Computed values

formula & space group & case & functional & result \\
\hline
orthorhombic Ba$_2$Zn$_2$GaGe & Pmmn & - & r2SCAN meta-GGA & total magnetic moment per atom 0.00 μ_B/atom \\
tetragonal Li$_4$Rh$_2$PbAs & I-42d & spin polarisation off & r2SCAN meta-GGA & volume 14.5 A^3/atom \\
Eu2CdAs2 & Cmc21 & - & r2SCAN meta-GGA & formation enthalpy -1.15 eV atom⁻¹ \\
orthorhombic TlCuS & Pnma & - & r2SCAN+rVV10 & bulk modulus K 27 GPa \\